DFT results

With r2SCAN meta-GGA, we obtain for CaBi4O9 [P2/c] a calculated E_gap of 1.4 eV.
With HSE06 hybrid DFT, we obtain for Bi15PdV16O64 [Imm2] a calculated E_gap of 2.0 eV.